Within PBEsol, a thin film exposing the (100) face of LaPdGe2Si (around 11 Å in thickness, indices relative to the ordered structure's axes) is found to have a lattice constant a of 4.438 Å, a lattice constant b of 9.691 Å, a mean distance to the nearest neighbour of 2.578 Å and a height between the outermost atoms of 9.167 Å.